Ge2Si3 in C2/m, arsenic at the germanium position (next to 1 Ge and 3 Si), 1-in-12 replacement / SevenNet-l3i5 (machine-learned potential) / substitution energy: 0.35 eV
TaWS4 in P-6m2, chlorine at the sulfur position (next to 3 Ta), 1-in-16 replacement / r²SCAN (remark: doubtful: it includes the strain energy of another functional's geometry) / substitution energy: -0.76 eV
GaP in P3m1, Hg substituting for Ga, 1 in 18 / DFT-LDA (remark: doubtful: it includes the strain energy of another functional's geometry) / substitution energy: 1.66 eV
Mg2ZnO3 in P-3m1, Bi substituting for Mg (site 3 of 3), 1 in 16 / r²SCAN / substitution energy: 8.94 eV
TiSeTe, iodine at the tellurium position in a sheet, 1-in-12 replacement / PET-OMat-S (machine-learned potential) / substitution energy: -0.28 eV
Zr2CS MAX phase, nitrogen at the carbon position, 1-in-8 replacement / PET-OMat-S (machine-learned potential) / substitution energy: -1.27 eV
CuPt-ordered Ga2AsSb in R3m, aluminum at the gallium position (next to 3 As and 1 Sb), 1-in-14 replacement / r²SCAN / substitution energy: -0.25 eV
hexagonal CrSi2, tin at the silicon position, 1-in-18 replacement / GGA-PBE / substitution energy: 2.62 eV
WSeTe in P-6m2, iodine at the selenium position, 1-in-8 replacement / PBE+D3(BJ) / substitution energy: 1.63 eV
high-pressure rhombohedral KO3Cl, barium at the potassium position, 1-in-7 replacement / GGA-PBE (remark: doubtful: it includes the strain energy of another functional's geometry) / substitution energy: 0.23 eV
fluorite-type Al2Cu, tin at the aluminum position, 1-in-16 replacement / DFT-LDA (remark: doubtful: it includes the strain energy of another functional's geometry) / substitution energy: 0.59 eV
SnSi5 in P3m1, Bi substituting for Sn, 1 in 4 / r²SCAN / substitution energy: 1.18 eV
La2NP in R-3m, calcium at the lanthanum position, 1-in-14 replacement / WC / substitution energy: 1.21 eV
V3GeN in Cmcm, C substituting for N, 1 in 6 / r²SCAN / substitution energy: 1.18 eV
B1 CaSe, copper at the calcium position, 1-in-16 replacement / vdW-DF-cx (remark: doubtful: it includes the strain energy of another functional's geometry) / substitution energy: 5.58 eV
Si2CGe in P3m1, boron at the silicon position (4-fold site), 1-in-18 replacement / GGA-PBEsol / substitution energy: -0.93 eV
moissanite-6H (SiC), boron at the carbon position (site 3 of 3), 1-in-24 replacement / MACE-MPA-0 (machine-learned potential) / substitution energy: 1.69 eV
WMoAl10 in P312, gallium at the aluminum position (site 5 of 5), 1-in-30 replacement / PET-OMat-S (machine-learned potential) / substitution energy: 0.28 eV
Sn2SiGe3 in P3m1, antimony at the tin position (next to 3 Ge and 1 Si), 1-in-8 replacement / LAK (remark: doubtful: it includes the strain energy of another functional's geometry) / substitution energy: 0.56 eV
Sc4Ir7Si6 in Im-3m, titanium at the scandium position, 1-in-8 replacement / GGA-PBEsol / substitution energy: 0.74 eV
beta-WSi2, niobium at the tungsten position, 1-in-9 replacement / GGA-PBEsol / substitution energy: -0.98 eV
SnGeSiN4 in Pm, indium at the tin position (site 1 of 2), 1-in-4 replacement / MACE-MPA-0 (machine-learned potential) / substitution energy: 0.95 eV
HfPN3 in Amm2, Ge substituting for P, 1 in 6 / PET-OMat-S (machine-learned potential) / substitution energy: 1.92 eV
Zr3Si3N8 in R3, germanium at the silicon position, 1-in-6 replacement / DFT-LDA (remark: doubtful: it includes the strain energy of another functional's geometry) / substitution energy: 1.76 eV
Be4ReGa in F-43m, germanium at the gallium position, 1-in-8 replacement / GGA-PBE (remark: doubtful: it includes the strain energy of another functional's geometry) / substitution energy: 0.14 eV
D03 Mg3La, neodymium at the lanthanum position, 1-in-8 replacement / GGA-PBEsol (remark: doubtful) / substitution energy: 0.16 eV
ZrPtSe4 in P-3m1, indium at the platinum position, 1-in-4 replacement / PBE+D3(BJ) / substitution energy: 0.55 eV
In2Ga3AlN6 in P3m1, titanium at the aluminum position, 1-in-4 replacement / PET-OMat-S (machine-learned potential) / substitution energy: 0.00 eV
CsRbAgSbCl6 in F-43m, As substituting for Sb, 1 in 4 / PET-MAD-S 1.6+D3(BJ) (machine-learned potential) / substitution energy: 0.81 eV
GeSi4C in P3m1, arsenic at the germanium position, 1-in-4 replacement / optB88-vdW (remark: doubtful: it includes the strain energy of another functional's geometry) / substitution energy: 0.90 eV
NaSn2 in C2/m, Ge substituting for Sn (site 2 of 5), 1 in 16 / GGA-PBEsol / substitution energy: 0.22 eV
Hf2Zr2N3 in R3m, oxygen at the nitrogen position (next to 6 Hf), 1-in-12 replacement / MACE-MPA-0 (machine-learned potential) / substitution energy: -1.40 eV